Simulation summary

- amorphous Ga-Zn-O with Ga:Zn = 1:1, O atom (bonded to 4 Zn at 1.94 to 2.04 Å), melt-quench model no. 1, without defects: r²SCAN with semicore states (remark: such values missed their lab check; a learned potential made the glass; the sign means little, as η is near 1) C_Q(¹⁷O) 1.49 MHz
- electron-impact cracking of Mg(OAc)2 gas to Mg(OAc)⁺ + OAc + 2e⁻: PBE0-D3(BJ)//ωB97X-D3(BJ) (remark: not checked against measurements) thermodynamic threshold (T = 0 K) 12.11 eV
- fluorine substituting for oxygen in amorphous indium gallium zinc oxide (In:Ga:Zn = 1:1:2), O site originally coordinated by two Zn (1.94, 2.00 Å), In (2.12 Å) and Ga (2.14 Å), E_F at the CBM, referenced to ½F2 and ½O2: HISS (remark: a learned potential made the glass; not checked against measurements; one site in one model) charged-state formation energy (q = -1) 0.42 eV
- O vacancy near the interface of a-HfO2 on ML WS2, 5.2 Å from interface 1 in a-HfO2, coordinated by 4 Hf: HSE06+D3(BJ) (remark: one site in one model; shallow levels aren't counted; includes a wider rearrangement of the stack; a lower structure may be missing) energetically favored charge state across the whole bandgap of monolayer (ML) WS2 2 e
- hydrogenated amorphous silicon nitride (a-SiN:H, 20 at.% H, Si44N62H26 supercell), reaction Si-N + HBr → Si-Br + H-N of one molecule with one Si-N bond, single 1.74 Å bond chosen for low E_TS, 4 N around the attacked Si, 1 H and 2 Si around the leaving N, whose other bonds make 115° and 124° with this one: r²SCAN+rVV10 (remark: this method missed its lab check on reaction energies; the glass is a bond-switching model; the molecule falls apart with no barrier; the attacked bond doesn't fully break; includes a lasting rearrangement of the glass) energy of reaction from the separated gas molecule and glass, negative when energetically favored -0.52 eV
- wurtzite AlN, O interstitial, -2 charge state, 1 × 10²⁰ defects per cm³, excluding scattering by free carriers, isotropic average: HSE06 (partly with r²SCAN force constants) + T-matrix and Boltzmann transport (remark: the same calculation in r2SCAN missed its lab check on dopants that give free carriers; the defect's scattering is probably a little low) κ_L at 200 K 166 W m⁻¹ K⁻¹, κ_L at 400 K 95.6 W m⁻¹ K⁻¹, κ_L at 600 K 70.6 W m⁻¹ K⁻¹
- interstitial O in amorphous InGaZnO4 of low density (4.75 g/cm³), at a site where it rests at charge 0 as a peroxide ion, with O bonded to Zn at 2.01 Å, In at 2.25 Å, and O bonded to Ga at 1.90 Å, In at 2.27 Å: HSE06 (remark: a learned potential made the glass; not checked against measurements, and a related check on crystals missed; a single hole may be bound too weakly; one site in one model; includes a lasting rearrangement of the glass; a lower form of another sort isn't counted) U_eff -0.83 eV
- monoclinic ZrO2, interstitial Al (Al_i) diffusion, path: the lowest for long-range travel within one plane, charge +3: r²SCAN (remark: not checked against measurements) diffusion barrier 2.26 eV, migration volume (positive if pressure raises the barrier) -2.6 Å³, dE_m/dε for in-plane biaxial strain, (001) plane (ε > 0 in tension) -97 meV/%, strain derivative of the migration barrier for uniaxial stress along [100] (tensile strain positive) 91 meV/%
- O vacancy near the interface of m-HfO2(001) on a-SiO2, d = 1.7 Å from interface 2 into the monoclinic HfO2 layer, site with 3 Hf nearest neighbours: HSE06 (remark: one site in one model; a metastable level; this method missed its lab check) Fermi level above the amorphous SiO2 VBM at which charge states -1 and -2 have equal formation energy 6.15 eV, conduction band minimum of amorphous SiO2 minus the (-1/-2) charge transition level 1.32 eV
- van der Waals stack of 4 MoSe2 monolayers in the sequence AbA–BaB–AbA–BaB, stacking order: bottom → top, anions: uppercase: optB86b-vdW (remark: not checked against measurements) Δz between the facing atomic planes of layers 1 and 2 (bottom layer = 1) 3.174 angstrom, Δz between the facing atomic planes of layers 2 and 3 (bottom layer = 1) 3.176 angstrom, Δz between the facing atomic planes of layers 3 and 4 (bottom layer = 1) 3.174 angstrom
- N-doped amorphous In-Ga-O (one N_O, In:Ga = 1:2), O site, d(Ga–O) = 1.94, 1.97 Å and d(In–O) = 2.19 Å in the defect-free cell: HSE06 (remark: a learned potential made the glass; not checked against measurements, and a related check on crystals missed; the RPA puts such levels lower in energy; one site in one model) E_CBM - E(1-/1+) 0.98 eV
- Si-I, In substitutional, charge 0, spin 1/2, about Cs symmetry, nucleus: Si with 4 Si at 2.35 to 2.36 Å, 3.71 Å from the atom with the most spin, mean of 2 alike: HSE06 (remark: the cell is far too small for this state; the isotropic part lacks core polarization) Si-29 contact hyperfine constant -5.74 MHz, b(²⁹Si) (A∥ = a + 2b) -4.47 MHz
- amorphous In-Ga-O with In:Ga = 1:1, O atom (bonded to 2 In and 1 Ga; 3.67 Å from the defect) at interstitial H (charge +1; as a hydroxyl; nearest metals Ga at 2.5 Å, Ga at 2.7 Å, In at 2.7 Å, In at 2.7 Å and Ga at 2.8 Å): r²SCAN (remark: not checked against measurements; a learned potential made the glass; without the cell's charged background, about 0.2 eV higher per unit of positive charge; with the core hole its sign may differ) initial-state O 1s core-level binding energy shift relative to the O average in the defect-free film -0.49 eV, initial-state contribution to the O 1s binding energy shift, referenced to the same atom with no defect present -0.04 eV
- pristine Ir(111), C atom (bonded to 2 H and C, and to Ir of the surface) of intact adsorbed AlEt3, adsorption density 0.98 nm⁻²: r²SCAN+rVV10 (remark: partly dissociated, with a bond stretched by over 18%) distance from C to its nearest bonded H neighbour 1.10 angstrom, max. C-H bond distance 1.11 angstrom, bonded C–C distance 1.52 angstrom, carbon–iridium bond distance to the surface 2.19 angstrom, z − z(top heavy atom of the adsorbate-free surface) 2.3 angstrom
- bond scission of adsorbed CHC(CH)O that gives CHC(C)O* and H* on ruthenium (10-15): rev-vdW-DF2 C-H separation at the saddle point for the dissociating bond 1.53 angstrom, imaginary frequency of the transition state (magnitude, rigid slab) 773 cm-1, Q_ads^TS (Bader, net) -1.26 e, change in forward activation energy on including zero-point energy -0.16 eV
- crystalline SiO2 in the α-cristobalite form, (101) face, with 4.9 F atoms/nm², ligand transfer F* + Hhfac → hfac* + HF, which hands hfac to a top Si atom (originally bonded to 3 O and 1 F), cell area 1.63 nm²: r²SCAN+rVV10 (remark: not checked against measurements) ΔE_ads before reaction (negative if bound) -0.54 eV, net reaction energy including product desorption, relative to the separated reactants 0.84 eV, energy of reaction from the isolated reactants to the adsorbed products, without desorption 0.64 eV, E_des of the gaseous product 0.20 eV, reaction energy ΔE = E(separated products) − E(separated reactants), lowest-energy surface structure found 0.64 eV
- gaseous AlBr, name: aluminium monobromide: ωB97X-D3(BJ) internuclear separation R(Al–Br) 2.301 angstrom
- Si–O bond cleavage in Si(OH)2F-OSi(OH)3 (SiO2 cluster model) by HF with H3PO4 in aqueous solution, 3 additional explicit water molecules, 1 M preassociated etchant, associative pathway: ωB97M-V/C-PCM//B3LYP-D4 (remark: this method missed its lab check) relative Gibbs energy of the pre-reactive complex (25 °C, separated reactants as zero) 32.4 kJ mol⁻¹, Gibbs free energy difference ΔG at 25 °C of transition state 1 (Si-F formation accompanied by H transfer) with respect to the sum of the isolated reactants 54.7 kJ mol⁻¹, free energy of intermediate 1 (adduct) at 25 °C with respect to the separated reactants 39.9 kJ mol⁻¹, Gibbs energy ΔG of transition state 2 (transfer of hydrogen) relative to the infinitely separated reactants at 25 °C 55.1 kJ mol⁻¹, Gibbs free energy change from the separated reactants to the second intermediate, an adduct, at 25 °C 51.2 kJ mol⁻¹, G_rel of the product complex (25 °C, reference: infinitely separated reactants) 12.8 kJ mol⁻¹
- CuAu-type InGaAs2, complex formed by an As-site vacancy and a Ga-site vacancy, In and Ga in alternate (001) planes (the real alloy is mostly random), charge -2, atom: Ga with 3 As at 2.41 Å, 3.0 Å from the defect: HSE06 ΔSCF on r²SCAN geometries (remark: such values missed their lab check, which had only other elements; one k-point can split like atoms by about 0.3 eV) Ga 2p BE shift vs. pristine crystal 0.14 eV
- gaseous TeBr2, name: tellurium dibromide: binary-encounter-Bethe (BEB) theory on Hartree-Fock orbitals with an ωB97M-V threshold (remark: not checked against measurements) maximum total electron-impact ionization cross section 12.9 Å², peak position of the electron-impact ionization cross section 58 eV
- free-standing (011) slab of polar orthorhombic (Pca21) HfO2 with 8 cation layers, polar axis ∥ c, 1×2 cell (74 Å²), OH⁻ adsorption on the (+) face and H⁺ adsorption on the (−) face, 1 each per cell: one-shot HSE06 on r²SCAN+rVV10 orbitals and geometries (remark: not checked against measurements) energy of the parent bulk crystal relative to the bulk monoclinic (P21/c) phase 71.9 meV per cation
- isolated N⁰–Na⁰ atom pair, stationary N atom bombarded by Na at the stated lab energy, classical treatment, repulsive wall only, lowest state found: scalar-relativistic r²SCAN (remark: not checked against measurements) nuclear stopping cross-section ε_n at an incident energy of 264 eV 199 eV Å², nuclear stopping cross-section ε_n at an incident energy of 792 eV 309 eV Å², nuclear stopping cross-section ε_n at an incident energy of 2641 eV 434 eV Å², nuclear stopping cross-section ε_n at an incident energy of 7924 eV 459 eV Å²
- LaAlO3 in non-crystalline form, reaction La-O + HF → La-F + H-O of one molecule with one La-O bond, at one 2.5 Å bond picked as typical, with the attacked La bonded to 8 O, and the leaving O to 1 Al and 3 La at angles of 92°, 98° and 104° to the bond, in the product: r²SCAN+rVV10 (remark: a learned potential made the glass; other bonds change too; the molecule falls apart with no barrier) distance between the attacked La and the leaving O 3.28 angstrom, La–F_mol distance at the attacked La 2.39 angstrom, distance between the F of the molecule and the transferred H 3.79 angstrom, O(leaving)–H(transferred) distance 0.99 angstrom
- gaseous Si(NH2)(OMe), name: amido(methoxo)silicon: B2GP-PLYP-D3(BJ)//ωB97X-D3(BJ) (remark: not checked against measurements; more diffuse functions might bind the anion more; the ion is at best metastable) adiabatic electron affinity -0.56 eV, VDE of the anion 0.23 eV